## titanium vanadium oxide (TiV2O4) (P-1), (11-2) slab, on: cation
r2SCAN+U results
adsorption energy of H2O on a metal or metalloid ion: -0.79 eV
adsorption energy of NH3 on a metal or metalloid ion: -0.87 eV
adsorption energy of H2O on a metal or metalloid ion less that of NH3: 0.08 eV

## Tm2Rh3Ge5 (C2/c), (001) surface
RPBE results
remark: on (001), C next to Rh, O to Ge and Tm
energy of CO2's fragments side by side in RPBE: -0.50 eV

## WC-type niobium(III) nitride, interstitial Li atom
r2SCAN results
binding energy of one added Li atom: -2.60 eV
voltage for one added Li atom: -2.60 V
volume that one added Li atom takes up: 6.0 Å³
change of the cell's net moment with one Li atom added: 0.00 μB

## potassium platinum antimonide (KPtSb2) (Cmcm)
r2SCAN+rVV10 results
bulk modulus: 60 GPa

## Mg-Cu-Al compound MgCu7Al5 (Imm2)
r2SCAN, from the Fermi surface results
mean plasma frequency: 4.08 eV

## Mn-Ir compound MnIr2 (C2/m)
r2SCAN results
net magnetic moment: 0.0 μB/atom

## zirconium titanium tin oxide (ZrTi12Sn3O32) (C2), (010) slab
r2SCAN results
surface energy: 1.3 J/m2

## iron(III) tellurate (P4_2/mnm)
r2SCAN+U results
shear modulus: 101 GPa
Young's modulus: 260 GPa